PBEsol gives the (010) surface of CaBi2O4 in Fdd2 (14.9 Å film) a valence band maximum below the vacuum level of 4.72 eV. HSE12s predicts that the (11-20) surface plane of SnYCsCl6 in P312 (14.3-Å-thick slab) has a valence band maximum below the vacuum level of 6.92 eV. HSE12 predicts that the (11-20) surface plane of MnSrTeO6 in P312 (7.6-Å-thick slab) has a valence band maximum below the vacuum level of 7.91 eV. PBEsol gives Br on the Cl site (BrCl) in a sheet of ScOCl (1 in every 8 substituted) a valence band maximum below the vacuum level of 7.87 eV. r2SCAN+SOC predicts that the (110) surface plane of BiCuBa in I41md (10.0-Å-thick slab) has a valence band maximum below the vacuum level of 3.34 eV. N12-SX gives the (110) surface of Cs2CrF6 in Fm-3m (6.3 Å film) a valence band maximum below the vacuum level of 8.19 eV. HSE06 predicts that the (11-20) surface plane of NiNaO6I in P312 (7.4-Å-thick slab) has a valence band maximum below the vacuum level of 8.61 eV. LDA+SOC predicts that a freestanding sheet of WTe2 in P-6m2 (thickness of 2 layers) has a valence band maximum below the vacuum level of 4.74 eV. PBEsol predicts that the (100) surface plane of Cd3BeTe4 in I-42m (9.4-Å-thick slab) has a valence band maximum below the vacuum level of 5.37 eV. PBEsol predicts that the (100) surface of HfO2 in Pbcn (9.8 Å film) has a valence band maximum below the vacuum level of 7.40 eV. r2SCAN+rVV10 predicts that the (100) surface plane of Ag2MgGeS4 in I-4 (14.1-Å-thick slab) has a valence band maximum below the vacuum level of 6.29 eV. MS-PBEl gives the (100) surface plane of NaFrH2 in P4/nmm (9.0-Å-thick slab) a valence band maximum below the vacuum level of 3.73 eV. HSE06 predicts that the (010) surface plane of Hg2CdS2Se in Cmc21 (7.3-Å-thick slab) has a valence band maximum below the vacuum level of 6.13 eV. HSE06 gives the (010) surface plane of ordered Cd0.25Zn0.75S0.5Se0.5 in Cm (7.9-Å-thick slab) a valence band maximum below the vacuum level of 6.52 eV. TASK gives the (010) surface plane of HgAgSI in P212121 (11.3-Å-thick slab) a valence band maximum below the vacuum level of 6.00 eV. rev-vdW-DF2 predicts that the (010) surface of SnGe4Te5 in Cm (4.2 Å film) has a valence band maximum below the vacuum level of 4.41 eV. r2SCAN predicts that the (100) surface plane of ordered In0.6Ga0.4P0.2Sb0.8 in Imm2 (8.8-Å-thick slab) has a valence band maximum below the vacuum level of 4.74 eV. r2SCAN gives the (110) surface plane of Pd3Fr2Te4 in Fmmm (11.9-Å-thick slab) a valence band maximum below the vacuum level of 3.34 eV. MS1 gives the (10-10) surface plane of CdPb2STe2 in P-3m1 (11.3-Å-thick slab) a valence band maximum below the vacuum level of 4.55 eV. r2SCAN predicts that the (110) surface plane of MnRbFrF6 in F-43m (6.3-Å-thick slab) has a valence band maximum below the vacuum level of 7.57 eV. MS-PBEl predicts that the (110) surface plane of Al2GeTe in I-42d (14.8-Å-thick slab) has a valence band maximum below the vacuum level of 4.88 eV. r2SCAN gives the (11-20) surface plane of Hf2CN4 in P-3m1 (5.3-Å-thick slab) a valence band maximum below the vacuum level of 4.97 eV. r2SCAN predicts that the (001) surface plane of ZnRbI3 in C2/m (5.8-Å-thick slab) has a valence band maximum below the vacuum level of 6.24 eV. r2SCAN+D3(BJ)-ATM predicts that the (100) surface plane of Cd2OSe in Cmc21 (7.5-Å-thick slab) has a valence band maximum below the vacuum level of 6.08 eV. r2SCAN predicts that the (010) surface plane of GaHg2CsSe4 in I222 (12.4-Å-thick slab) has a valence band maximum below the vacuum level of 5.82 eV. BEEF-vdW predicts that the (100) surface of CdHgSSe in Pmn21 (4.2 Å film) has a valence band maximum below the vacuum level of 6.02 eV. r2SCAN gives a freestanding sheet of ordered GeS1.5Se0.5 a valence band maximum below the vacuum level of 6.13 eV. HSE12 gives a freestanding sheet of Pt3Ti2Se10 in C2/m (thickness of 2 layers) a valence band maximum below the vacuum level of 5.63 eV. PBEsol gives the (110) surface of PtO2 in Pa-3 (10.4 Å film) a valence band maximum below the vacuum level of 6.30 eV. HSE06 predicts that the (110) surface of GeSi2 in I41/amd (6.9 Å film, hydrogen-capped) has a valence band maximum below the vacuum level of 5.59 eV. PBEsol predicts that the (11-20) surface plane of AlGa2BAs4 in R3m (7.7-Å-thick slab) has a valence band maximum below the vacuum level of 5.11 eV. HSE06 gives the (11-20) surface plane of IrBaSbO6 in P312 (5.3-Å-thick slab) a valence band maximum below the vacuum level of 6.54 eV.